Calculated properties

Compound	Space group	Theory	Calculated electronic band gap [eV]
BaMgO2	P4/nmm	HSE06	4.19